Computed values

formula  symmetry  method  result
Li$_{2}$AgPuCl$_{6}$  R3  r2SCAN+U  average Bader volume of Li 3.8 Å3; average Bader volume of Ag 20.6 Å3; average Bader volume of Pu 20.8 Å3; average Bader volume of Cl 30.6 Å3
InTi$_{3}$Se$_{6}$  R-3  r2SCAN+rVV10  average Bader volume of In 30.9 Å3; average Bader volume of Ti 9.7 Å3; average Bader volume of Se 31.2 Å3
KRu$_{2}$P$_{2}$  I4/mmm  DFT-r2SCAN  average Bader volume of K 20.6 Å3; average Bader volume of Ru 17.9 Å3; average Bader volume of P 22.4 Å3
AgPdAsO$_{6}$  P-31c  DFT-r2SCAN  average Bader volume of Ag 13.7 Å3; average Bader volume of Pd 10.6 Å3; average Bader volume of As 6.0 Å3; average Bader volume of O 11.4 Å3